First-principles data

We ran DFT-PBE on silver indium gallium oxide (Ag2InGaO4) [P2/m] and found that its volume is 14.0 Å³ per atom.